scalar-relativistic r²SCAN run on an isolated pair of neutral N and Ge atoms, lowest electronic state found, positive if the Ge end is positive finished: μ at 0.125 Å separation = 2.97 D, μ at 0.15 Å separation = 2.58 D, μ at 0.2 Å separation = 1.50 D, μ at 0.25 Å separation = -1.68 D, μ at 0.3 Å separation = -0.62 D, μ at 0.35 Å separation = 2.20 D
PBE0-D3(BJ) run on gaseous ScCl2(SMe) finished: molecular dipole moment = 2.00 D, HOMO energy level = -7.48 eV, calculated HOMO-LUMO separation = 4.74 eV, zero-point correction = 108.2 kJ mol⁻¹, standard molar entropy S°_m(298 K) = 393 J/(mol K), wavenumber of the strongest IR-active mode in the harmonic approximation = 455 cm⁻¹
ωB97M-V without VV10//ωB97X-D3(BJ) run on gaseous Y(SH), name: (sulfanyl)yttrium finished: electric dipole moment = 2.68 D
ωB97M-V without VV10//ωB97X-D3(BJ) run on gaseous PCl3, name: phosphorus trichloride finished: electric dipole moment = 0.58 D, average static electronic dipole polarizability = 10.3 Å3
ωB97X-D3(BJ) run on gaseous triplet CuH2I (remark: a species has a lower, rearranged form; a species is a high-lying triplet, not what would really form) finished: electric dipole moment = 0.76 D
PBE0-D3(BJ) run on gaseous InCl2(NiPr2) finished: molecular dipole moment = 4.14 D, HOMO energy level = -6.61 eV, calculated HOMO-LUMO separation = 4.81 eV, zero-point correction = 515.9 kJ mol⁻¹, standard molar entropy S°_m(298 K) = 513 J/(mol K), wavenumber of the strongest IR-active mode in the harmonic approximation = 3121 cm⁻¹
ωB97X-D3(BJ) run on gaseous Hf(OSi(CH3)(OSiH3)2)(CH3O)2Cp finished: electric dipole moment = 2.24 D
PBE0-D3(BJ) run on gaseous TaF5 finished: molecular dipole moment = 0.01 D, HOMO energy level = -12.26 eV, calculated HOMO-LUMO separation = 9.85 eV, zero-point correction = 29.5 kJ mol⁻¹, standard molar entropy S°_m(298 K) = 350 J/(mol K), wavenumber of the strongest IR-active mode in the harmonic approximation = 715 cm⁻¹
ωB97M-V without VV10//ωB97X-D3(BJ) run on gaseous LuMe3, name: trimethyllutetium finished: electric dipole moment = 2.94 D
ωB97M-V without VV10//ωB97X-D3(BJ) run on gaseous Si(SiMe3)Cl3, name: trichloro(trimethylsilyl)silane finished: electric dipole moment = 3.04 D
ωB97M-V without VV10//ωB97X-D3(BJ) run on gaseous SeHI, name: hydridoiodoselenium finished: electric dipole moment = 0.78 D
scalar-relativistic r²SCAN run on isolated system of one neutral rhodium atom and one neutral thallium atom, lowest electronic state found, positive when Tl carries the partial positive charge finished: μ at 1.5 Å separation = 0.30 D, μ at 1.6 Å separation = 0.07 D, μ at 1.8 Å separation = -0.15 D, μ at 2 Å separation = -0.36 D, μ at 2.2 Å separation = 0.27 D, μ at 2.4 Å separation = 0.37 D
ωB97M-V without VV10//ωB97X-D3(BJ) run on gaseous GeOI2, name: diiodooxogermanium finished: electric dipole moment = 3.75 D
scalar-relativistic r²SCAN run on an isolated pair of neutral B and Si atoms, lowest electronic state found, positive if the Si end is positive finished: μ at 0.3 Å separation = 0.30 D, μ at 0.35 Å separation = 0.73 D, μ at 0.4 Å separation = 1.10 D, μ at 0.45 Å separation = 1.34 D, μ at 0.5 Å separation = 1.48 D, μ at 0.6 Å separation = 1.58 D
ωB97M-V without VV10//ωB97X-D3(BJ) run on gaseous CoOBr, name: bromooxocobalt finished: electric dipole moment = 0.02 D
scalar-relativistic r²SCAN run on an isolated pair of neutral Na and Sb atoms, lowest electronic state found, positive if the Sb end is positive finished: μ at 1.8 Å separation = -4.71 D, μ at 2 Å separation = -5.56 D, μ at 2.2 Å separation = -5.37 D, μ at 2.4 Å separation = -5.95 D, μ at 2.6 Å separation = -6.41 D
scalar-relativistic r²SCAN run on isolated system of one neutral nitrogen atom and one neutral niobium atom, lowest electronic state found, positive when Nb carries the partial positive charge finished: μ at 1 Å separation = 1.52 D, μ at 1.1 Å separation = -1.39 D, μ at 1.2 Å separation = -0.34 D, μ at 1.3 Å separation = 0.71 D, μ at 1.4 Å separation = 1.68 D, μ at 1.5 Å separation = 2.53 D
ωB97M-V without VV10//ωB97X-D3(BJ) run on gaseous c-C4H3F5, name: 1,1,2,2,3-pentafluorocyclobutane finished: electric dipole moment = 2.49 D, average static electronic dipole polarizability = 7.50 Å3
PBE0-D3(BJ) run on gaseous Ta(NMe2)2 finished: molecular dipole moment = 0.96 D, HOMO energy level = -4.19 eV, calculated HOMO-LUMO separation = 3.09 eV, zero-point correction = 426.9 kJ mol⁻¹, standard molar entropy S°_m(298 K) = 428 J/(mol K), wavenumber of the strongest IR-active mode in the harmonic approximation = 2993 cm⁻¹
scalar-relativistic r²SCAN run on isolated system of one neutral fluorine atom and one neutral niobium atom, lowest electronic state found, positive when Nb carries the partial positive charge finished: μ at 0.5 Å separation = 2.74 D, μ at 0.6 Å separation = 0.60 D, μ at 0.7 Å separation = -1.95 D, μ at 0.8 Å separation = -2.69 D, μ at 0.9 Å separation = -3.18 D, μ at 1 Å separation = -2.98 D
ωB97M-V without VV10//ωB97X-D3(BJ) run on gaseous GaBr3(C2H4), name: tribromo(ethylene)gallium finished: electric dipole moment = 3.78 D
scalar-relativistic r²SCAN run on an isolated pair of neutral Kr and Sb atoms, lowest electronic state found, positive if the Sb end is positive finished: μ at 0.3 Å separation = -3.11 D, μ at 0.35 Å separation = -2.32 D, μ at 0.4 Å separation = 2.87 D, μ at 0.45 Å separation = -0.28 D, μ at 0.5 Å separation = -2.06 D, μ at 0.6 Å separation = -1.71 D
PBE0-D3(BJ) run on gaseous TaF4(NEt2) finished: molecular dipole moment = 4.49 D, HOMO energy level = -7.84 eV, calculated HOMO-LUMO separation = 6.08 eV, zero-point correction = 388.7 kJ mol⁻¹, standard molar entropy S°_m(298 K) = 487 J/(mol K), wavenumber of the strongest IR-active mode in the harmonic approximation = 632 cm⁻¹
ωB97M-V without VV10//ωB97X-D3(BJ) run on gaseous AlHCl2, name: dichlorohydridoaluminium finished: electric dipole moment = 1.08 D
ωB97X-D3(BJ) run on gaseous Mo(CH3O)(OH)Cl2 finished: electric dipole moment = 2.78 D
scalar-relativistic r²SCAN run on an isolated pair of neutral In and Te atoms, lowest electronic state found, positive if the Te end is positive finished: μ at 1.4 Å separation = 0.15 D, μ at 1.5 Å separation = -0.11 D, μ at 1.6 Å separation = -0.38 D, μ at 1.8 Å separation = -0.94 D, μ at 2 Å separation = -1.54 D, μ at 2.2 Å separation = -2.17 D
ωB97M-V without VV10//ωB97X-D3(BJ) run on gaseous SiMe2F, name: fluorodimethylsilicon finished: electric dipole moment = 1.87 D
scalar-relativistic r²SCAN run on an isolated pair of neutral Cr and Co atoms, lowest electronic state found, positive if the Co end is positive finished: μ at 1.1 Å separation = -0.55 D, μ at 1.2 Å separation = -0.62 D, μ at 1.3 Å separation = -0.68 D, μ at 1.4 Å separation = -0.80 D, μ at 1.5 Å separation = -1.13 D, μ at 1.6 Å separation = -1.04 D
ωB97M-V without VV10//ωB97X-D3(BJ) run on gaseous SO2Cl, name: chlorodioxosulfur finished: electric dipole moment = 1.45 D
scalar-relativistic r²SCAN run on isolated system of one neutral hydrogen atom and one neutral nickel atom, lowest electronic state found, positive when Ni carries the partial positive charge finished: μ at 0.6 Å separation = 1.20 D, μ at 0.7 Å separation = 1.32 D, μ at 0.8 Å separation = 1.43 D, μ at 0.9 Å separation = 1.55 D, μ at 1 Å separation = 1.65 D, μ at 1.1 Å separation = 1.75 D
ωB97M-V without VV10//ωB97X-D3(BJ) run on gaseous ZrF4(NH3), name: amminetetrafluorozirconium finished: electric dipole moment = 5.38 D
PBE0-D3(BJ) run on gaseous [B(vinyl)Cl2]2 finished: molecular dipole moment = 0.18 D, HOMO energy level = -8.49 eV, calculated HOMO-LUMO separation = 6.14 eV, zero-point correction = 261.6 kJ mol⁻¹, standard molar entropy S°_m(298 K) = 492 J/(mol K), wavenumber of the strongest IR-active mode in the harmonic approximation = 926 cm⁻¹